Calculated properties

| formula | case | functional | remark | result |
|---|---|---|---|---|
| m-hafnium oxide | N_O–Zr_Hf center, charge +2, spin 1/2, on the O site with 3 Hf at a mean 2.08 Å, about C1 symmetry, nucleus: Hf with 7 O at 2.03 to 2.26 Å, 3.1 Å from the atom with the most spin | r2SCAN on HSE06 geometries | - | net spin on the atom (in its Voronoi cell) 0.011 electrons |
| amorphous In-Ga-Zn oxide (In:Ga:Zn = 3:2:1) | In atom (bonded to 5 O; to 4 O without the defect; 2.45 Å from the defect) at interstitial H (charge +1; as a hydroxyl; nearest metals In at 2.4 Å, In at 2.6 Å, Ga at 3.0 Å, In at 3.1 Å and In at 3.3 Å) | r²SCAN | such values missed their lab check, which had only other elements; a learned potential made the glass | quadrupole coupling C_Q of ¹¹⁵In -313 MHz; field-gradient asymmetry η 0.74 |
| elementary step cyclo[CH(O)CHCH2CH2CHCH]* → 1,3-CHD* + O* over Ir(100) | chd: 1,3-cyclohexadiene | RPBE//rev-vdW-DF2 | - | activation barrier from the adsorbed reactant 0.98 eV |
| BaTiO3 (perovskite, 8 f.u. cell, 1 Y in place of Ba, 1 Al in place of Ti) | one quasirandom arrangement, vanishing stress tensor, sp. gr. Cm | DD-PBE0 on r2SCAN+rVV10 geometries | not checked against measurements | computed band gap 3.65 eV |
| near-interface Si dangling-bond defect (three C neighbors) in the polar-face SiO2/4H-SiC stack after substitution of Al for the undercoordinated atom | interface 1 (SiO2 on the silicon face, (0001), of 4H-SiC), 0.8 Å into the 4H-SiC | r²SCAN | one site in one model; shallow levels aren't counted | stable charge across the gap of 4H-SiC 0.00 e |
| lithium and yttrium co-doped ZnO, rocksalt phase, at 8.33% and 8.33% of the cation sites, respectively | σ = 0, single SQS configuration, Zn40Li4Y4O48 | LDA | not checked against measurements | lattice constant a 4.260 Å |
| polar orthorhombic (Pca21) Hf0.25Zr0.75O2 with Mg on 6.25% of the cation sites and compensating vacancies on 3.12% of the O sites | fully relaxed, one Zr23Hf7Mg2O62 SQS, lowest unconstrained polarization switching pathway found for 32 f.u. | GGA-PBEsol | not checked against measurements | switching barrier 18.3 meV per formula unit |
| a shorted capacitor of tetragonal (P42/nmc) ZrO2 (100) between O-ended RuO2(100) electrodes | 8 cation planes thick, clamped to the polar phase's lattice, pseudocubic indices, fourfold axis in the plane along the polar phase's long axis, rutile RuO2 strained to fit the film, single domain | spin-polarized r2SCAN+rVV10 on geometries relaxed without spin | not checked against measurements; an electrode reconstructed; an interface reacted; an electrode reconstructed in the reference capacitor; the film didn't stay polar in the reference capacitor | energy relative to the same capacitor with a film that started polar -7 meV per formula unit |
| surface reaction of adsorbed NH3 with adsorbed I, giving adsorbed NH2 and HI, on the mixed Ni/Si-terminated (010) face of NiSi with axes ordered b < a < c | - | rev-vdW-DF2 | - | N-H distance in the transition state (breaking bond) 2.40 Å; H-I distance in the transition state (forming bond) 1.65 Å; magnitude of the transition state's imaginary frequency (rigid slab) 260 cm-1; net Bader charge on the adsorbate in the transition state -0.65 e; zero-point correction to the forward barrier -0.20 eV |
| freestanding anatase (I41/amd) TiO2 (101) slab with 6 cation layers | p(2×1), clean surfaces, 1 substitutional Ca at Ti sites with 1 O vacancy per 39 Å² cell, dopants in the surface cation layer | one-shot HSE06 on r2SCAN+rVV10 orbitals and geometries | not checked against measurements; the k-mesh can miss a band edge | ionisation energy (face near the dopants) 6.86 eV; ionisation energy (far face) 8.36 eV |
| diffusion of the interstitial O along the coincidence interface of RuAl(110) with Ti(0001) | 10:18 lattice match, 5.3° rotation, strains of -2.2% and -4.2% in Ti | RPBE | the same calculation in r2SCAN missed its lab check; an idealized interface; the defect probably lies lower away from the interface | migration barrier (along [001]) 1.15 eV; migration barrier (along [1-10]) 1.15 eV; migration barrier in the easiest direction minus the bulk's -0.11 eV; migration barrier in the easiest direction minus the bulk's, plus the segregation energy -2.97 eV |
| bare GaN(10-10) | reaction Si2Cl6 → SiCl3* + SiCl3* (dissociative adsorption; SiCl3 = trichlorosilyl), cell area 0.99 nm² | RPBE//r2SCAN+rVV10 | not checked against measurements | reaction energy (from the separated reactants to the product) -0.63 eV |
| isolated Ge atom on F–Si(111) with one F bonded to every outermost Si atom | - | rev-vdW-DF2 | not checked against measurements; the adatom is metastable, as it's lower once it enters or rearranges the surface; an idealized termination | adsorption energy from the free atom (negative if bound) -0.963 eV |
| amorphous In-Zn oxide (In:Zn = 1:3) | Zn atom (bonded to 4 O; 3.36 Å from the defect) at an O vacancy (charge 0; the missing O was bonded to 2 In and 1 Zn; nearest metals Zn at 1.2 Å, In at 1.9 Å, In at 2.1 Å, Zn at 3.2 Å and Zn at 3.4 Å) | r²SCAN | not checked against measurements; a learned potential made the glass; with the core hole its sign may differ | initial-state Zn 1s binding-energy shift (relative to its element's mean in the defect-free film) -0.24 eV; initial-state Zn 1s binding-energy shift (relative to the same atom without the defect) 0.08 eV |
| F on O's site in amorphous In-Ga-Zn oxide (In:Ga:Zn = 2:1:1) | at an O site originally bonded to Zn at 1.97 Å, In at 2.16 Å, In at 2.18 Å, In at 2.26 Å | r²SCAN | a learned potential made the glass; not checked against measurements; one site in one model | Fermi level, counted upwards from the conduction band minimum, at which the ion takes two electrons and parts into a neutral O vacancy and a distant ion (charge +1) 0.97 eV |
| magnesium and hafnium co-doped AlN, rocksalt phase, at 12.5% and 12.5% of the cation sites, respectively | σ = 0, single SQS configuration, Al36Mg6Hf6N48 | HSE06 on r2SCAN+rVV10 geometries | the same calculation in r2SCAN+rVV10 missed its lab check | energy relative to the wurtzite phase 138.0 meV per formula unit |
| amorphous Si28B6P4O75 (BPSG, 3 B : 2 P : 14 Si) | reaction P=O + H2 → P(H)-OH of one molecule with one P=O bond, one 1.45-Å P=O bond, selected as giving a low product energy, whose attacked P carries 4 O and whose double-bonded O carries 1 P | rev-vdW-DF2 on r2SCAN+rVV10 geometries | not checked against measurements; the glass is a bond-switching model | energy of the molecule beside the bond before it reacts (relative to the free gas and the empty glass) 0.41 eV |
| Ni replacing Al at the coincident-site interface formed by Al-terminated θ-CuAl2(001) and O-terminated α-quartz SiO2(0001) | one solute per 1.08 nm² of interface, lattice-matched at 3:5 surface cells with a 15° twist, mismatch strain of 3.5% and -0.4% taken up by SiO2 | GGA-PBEsol | the same calculation in r2SCAN missed its lab check; an idealized interface, with no sites tried inside the SiO2; the partner has distorted; may depend strongly on the coverage; the conductor would break within itself first; the fracture surfaces are metastable; the bare oxygen-rich face may have a lower form | Rice-Wang change in the work of separation per solute atom (negative if embrittling) (solute on the CuAl2 fracture surface) 0.48 eV |
| adsorbate-free Au (111) facet | Cl atom (in Cl4Mo; bonded to Mo, and to Au of the surface; one of 2 alike) of the adsorbed product of the step MoCl5 → MoCl4* + Cl*, at a coverage of 0.86/nm² | RPBE ΔSCF on r2SCAN+rVV10 geometries | not checked against measurements; the real surface's full reconstruction is left out; the product may have lower forms | core-level Cl 2p3/2 binding-energy shift (relative to Cl bonded to H in gaseous HCl, after adding the adsorbate-free surface's work function) -4.74 eV |
| amorphous mixed oxide of indium, gallium and zinc in the atomic proportions 5:1:6 | O atom (of a hydroxyl; neighbours Ga at 1.96 Å (which has 5 O), In at 2.18 Å (6 O), Zn at 2.33 Å (5 O); H at 0.974 Å; 0.97 Å from the defect) at interstitial H (charge -1; as a hydroxyl; nearest metals Zn at 2.4 Å, Zn at 2.4 Å, Zn at 2.4 Å, Ga at 2.6 Å and In at 2.7 Å) | LAK ΔSCF on r2SCAN geometries | a learned potential made the glass; it may ionize in a larger cell; metals trap two of the electrons, and in HSE06 such forms are almost never as stable as charge +1; includes a lasting rearrangement of the glass; without the cell's charged background, about 0.2 eV higher per unit of positive charge | core-level O 1s binding-energy shift (relative to its element's mean in the defect-free film) 1.93 eV |
| the reaction CHCHC* → CHC* + CH* on Ni-terminated δ-Ni2Si(100) (axes b < a < c) precovered with 15.3 Si per nm² | 1.05 nm² cell | rev-vdW-DF2 | not checked against measurements | reaction energy (each species adsorbed separately) -0.17 eV |
| free-standing wurtzite (P6_3mc) AlN(10-10) slab with 6 cation layers | p(3×2), clean surfaces, 1 La on Al sites per 92 Å², dopants in the central layers | r2SCAN+rVV10 | not checked against measurements | mean effective coordination number of La 4.0; mean bond length of La 2.284 Å; mean Bader charge of La 1.79 e; mean change in the bond vectors far from the dopants 0.02 Å |
| indium gallium oxide (amorphous, 1 In per 1 Ga) | O atom (bonded to 2 In and 1 Ga at 1.82 to 2.10 Å), defect-free quenched configuration #8 | r2SCAN with semicore states | such values missed their lab check; a learned potential made the glass | quadrupole coupling C_Q of ¹⁷O 4.65 MHz |
| polar orthorhombic (Pca21) ZrO2 with Ga on 6.25% of the cation sites and compensating vacancies on 1.56% of the O sites | (111) film at -1% biaxial strain, one quasi-random Zr30Ga2O63 cell, uniform polarization reversal with the polar and spacer layers swapping roles | HSE06 on r2SCAN+rVV10 geometries | the polar phase is strongly distorted | computed band gap (at the transition state) 5.15 eV |
| transition structure for formation of SiH3OCH3 and AlH2(CH3O) via gas-phase ligand exchange of SiH2(OCH3)2 with AlH3 | along the singlet reaction coordinate | ωB97X-D3(BJ) | - | Si-O distance (breaking bond) 1.90 Å; Si-O Mayer bond order (breaking bond) 0.55; Al-H distance (breaking bond) 1.73 Å; Al-H Mayer bond order (breaking bond) 0.43; Si-H distance (forming bond) 1.66 Å; Si-H Mayer bond order (forming bond) 0.50 |
| acid dissociation [Ti(C6H4O2)2(H2O)2] ⇌ [Ti(C6H4O2)2(OH)(H2O)]⁻ + H⁺ in water | ligand, in any protonation state: catecholate | LC-ωPBE-D3(BJ)/SMD//B3LYP-D4 with no outer waters and a literature proton hydration energy | the same calculation in ωB97M-V/SMD missed its lab check; the method's mean absolute error on like measurements is 4.1 log units | pKa at 25 °C 2.3 |
| amorphous In-Zn oxide (In:Zn = 1:2) | 12 O atoms (those within 4 Å of the defect) at an O vacancy (charge +2; the missing O was bonded to 4 Zn; nearest metals Zn at 2.0 Å, Zn at 2.4 Å, Zn at 2.8 Å, Zn at 2.8 Å and Zn at 3.1 Å) | r²SCAN | not checked against measurements; a learned potential made the glass; includes a lasting rearrangement of the glass; without the cell's charged background, about 0.2 eV higher per unit of positive charge | mean initial-state O 1s binding-energy shift (relative to the same atoms without the defect) 0.33 eV |
| θ-alumina | H_i–H_i center, charge -1, spin 1/2, about C1 symmetry, nucleus: O with 4 Al at 1.83 to 2.01 Å, 2.24 Å from the atom with the most spin | r2SCAN on HSE06 geometries | this charge is never the stable one; in a test radical the isotropic part was over 25% off the all-electron value | isotropic ¹⁷O hyperfine coupling a -27.8 MHz; axial ¹⁷O hyperfine coupling b (A∥ = a + 2b) -5.50 MHz |
| gas-phase dissociative electron attachment e⁻ + ScCl3(SMe2) → ScCl2(SMe2)⁻ (as loosely held pieces) + Cl | - | B2GP-PLYP-D3(BJ)//ωB97X-D3(BJ) | not checked against measurements | thermochemical threshold energy at 0 K 4.97 eV |
| OH-terminated amorphous SiO2 (4.1 OH nm⁻²) | reaction O-H* + O-Al(OiPr)2* → (O)2Al(OiPr)* + iPrOH (later ligand exchange; following O-H* + Al(OiPr)3 → O-Al(OiPr)2* + iPrOH; the grafted Al is bonded to one O and one OH of the surface), cell area 1.45 nm² | HSE06-D3(BJ)//r2SCAN+rVV10 with a ωB97M-V cluster correction | r2SCAN+rVV10 missed its lab check on barriers; one patch of a glass that a learned potential made | activation barrier 0.19 eV; reverse barrier (from the adsorbed products) 0.40 eV; overall barrier (largest rise from any state to a later one, desorption included) 1.88 eV |
| gas-phase dissociative electron attachment e⁻ + Nb(SiMe3)F4 → NbF4 + SiMe3⁻ | - | ωB97M-V//ωB97X-D3(BJ) | not checked against measurements | thermochemical threshold energy at 0 K 1.12 eV |
| amorphous mixed oxide of indium, gallium and zinc in the atomic proportions 1:1:4 | O atom (bonded to 1 In and 3 Zn; 2.67 Å from the defect) (the lower in shift of 2 such) at an O vacancy with one H 4.2 Å away (charge -1; as H on metal; the missing O was bonded to 4 Zn; the metals nearest to the vacant site are Zn at 1.5 Å, Zn at 1.7 Å, In at 2.1 Å, Zn at 2.7 Å and Zn at 3.3 Å) | r²SCAN | not checked against measurements; a learned potential made the glass; it may ionize in a larger cell; metals trap two of the electrons, and in HSE06 such forms are almost never as stable as charge +1; without the cell's charged background, about 0.2 eV higher per unit of positive charge; with the core hole its sign may differ | initial-state O 1s binding-energy shift (relative to its element's mean in the defect-free film) -0.51 eV; initial-state O 1s binding-energy shift (relative to the same atom without the defect) -0.35 eV |